With PBE+D3(BJ), we obtain for monoclinic NbSeSBr2 (Cm, monoclinic) a m$_h$* (harmonic average over directions) of 1.664 m_0, a G$_{Hill}$ of 15.48 GPa, a VRH Young's modulus of 38.79 GPa, a highest phonon frequency at q = 0 for the cell used in the calculation of 464.6 cm^-1, an E$_{mix}$ (ref. NbSe$_2$Br$_2$ and NbS$_2$Br$_2$, both C2/m) of 4.716 meV atom⁻¹ and an isotropic Poisson ratio (VRH) of 0.253.
With SevenNet-0 (machine-learned potential), we obtain for Cs2NiPd2Se4 (Fmmm) a shear sound speed (polycrystalline) of 1.066 km s⁻¹ and a θ$_D$^el of 115.0 K.
Calculations on the (110) surface of zinc-blende GaAs (F-43m) (16.1 Å film) with SCAN yield an E$_{vac}$ − E$_{VBM}$ of 5.1 eV. As measured, it has an ionisation energy of 5.56 eV ((110) face).
With DFT-PBEsol, we obtain for ordered Cs$_{1.5}$Rb$_{1.5}$AuGe$_4$ (Pmm2, #25) (remark: doubtful) a m$_h$* (harmonic average over directions) of 0.420 m_0.